formula & space group & functional & result \\
\hline
LaCoZn & No. 187 & WC & density of states within about 0.2 eV of the Fermi level 0.790 states/eV per atom; mean Fermi velocity 2.882 10⁵ m/s \\
VRuNi$_2$ & No. 123 & DFT (PBEsol) & formation energy -0.22 eV/atom \\
TiNbGaAl & No. 47 & optB86b-vdW & formation energy -0.40 eV/atom \\
K$_2$Li$_2$ZrTe$_4$ & No. 21 & DFT (PBEsol) & theoretical band gap 1.35 eV \\